* Mg15Hf in P-6m2: DFT-r2SCAN absorption of a small sphere in water (400 to 700 nm) 9.2 μm²/μm³, absorption of a small sphere in water (700 to 1350 nm) 2.0 μm²/μm³
* tetragonal Ta3Mo in P4/nmm, No. 129: DFT-r2SCAN absorption of a small sphere in water (400 to 700 nm) 13 μm²/μm³, absorption of a small sphere in water (700 to 1350 nm) 5.8 μm²/μm³
* cubic Ba3Rh4Zn4 in I-43m, No. 217: DFT-r2SCAN absorption of a small sphere in water (400 to 700 nm) 19 μm²/μm³, absorption of a small sphere in water (700 to 1350 nm) 3.6 μm²/μm³
* monoclinic Y4SnAsSe2 in P2/m, No. 10: r2SCAN+rVV10 absorption of a small sphere in water (400 to 700 nm) 14 μm²/μm³, absorption of a small sphere in water (700 to 1350 nm) 9.4 μm²/μm³
* tetragonal pentaniobium trisilicide (Nb5Si3) in I4/mcm, No. 140: DFT-r2SCAN absorption of a small sphere in water (400 to 700 nm) 14 μm²/μm³, absorption of a small sphere in water (700 to 1350 nm) 5.0 μm²/μm³
* orthorhombic Sc4GaSnN in Cmcm, No. 63: DFT-r2SCAN absorption of a small sphere in water (400 to 700 nm) 16 μm²/μm³, absorption of a small sphere in water (700 to 1350 nm) 4.4 μm²/μm³
* orthorhombic Y3Zn3Al8 in Immm, No. 71: DFT-r2SCAN absorption of a small sphere in water (400 to 700 nm) 9.8 μm²/μm³, absorption of a small sphere in water (700 to 1350 nm) 3.9 μm²/μm³
* orthorhombic SrRh5P3 in Cmcm, No. 63: DFT-r2SCAN absorption of a small sphere in water (400 to 700 nm) 14 μm²/μm³, absorption of a small sphere in water (700 to 1350 nm) 4.7 μm²/μm³
* rhombohedral Sc2SnS in R3m, No. 160: DFT-r2SCAN absorption of a small sphere in water (400 to 700 nm) 20 μm²/μm³, absorption of a small sphere in water (700 to 1350 nm) 5.4 μm²/μm³
* Li5In4 in P-3m1: DFT-r2SCAN absorption of a small sphere in water (400 to 700 nm) 8.8 μm²/μm³, absorption of a small sphere in water (700 to 1350 nm) 5.8 μm²/μm³
* tetragonal HfRh4Zn2In in P4/mmm, No. 123: DFT-r2SCAN absorption of a small sphere in water (400 to 700 nm) 13 μm²/μm³, absorption of a small sphere in water (700 to 1350 nm) 4.8 μm²/μm³
* rhombohedral NiPdF2 in R-3m, No. 166: r2SCAN+U+rVV10 absorption of a small sphere in water (400 to 700 nm) 47 μm²/μm³, absorption of a small sphere in water (700 to 1350 nm) 9.1 μm²/μm³
* hexagonal Fe6GaGe in P-6m2, No. 187: DFT-r2SCAN absorption of a small sphere in water (400 to 700 nm) 15 μm²/μm³, absorption of a small sphere in water (700 to 1350 nm) 5.6 μm²/μm³
* monoclinic Pd6AgZn in C2/m, No. 12: DFT-r2SCAN absorption of a small sphere in water (400 to 700 nm) 18 μm²/μm³, absorption of a small sphere in water (700 to 1350 nm) 4.1 μm²/μm³
* hexagonal PbTaS2 in P63/mmc, No. 194: DFT-r2SCAN absorption of a small sphere in water (400 to 700 nm) 17 μm²/μm³, absorption of a small sphere in water (700 to 1350 nm) 9.0 μm²/μm³
* cubic CaIn5S8 in F-43m, No. 216: r2SCAN+rVV10 absorption of a small sphere in water (400 to 700 nm) 1.7 μm²/μm³, absorption of a small sphere in water (700 to 1350 nm) 6.3 μm²/μm³